Simulation summary

Within PBEsol+D3, ordered Mg$_2$SI$_{1.5}$Br$_{0.5}$ (Cm) (lattice parameters set to Mg$_4$Se$_2$I$_3$Br values) is found to have a calculated bandgap of 2.5 eV.

Within r2SCAN meta-GGA, BaCuSbTe3 (P21/m) is found to have a calculated bandgap of 0.5 eV.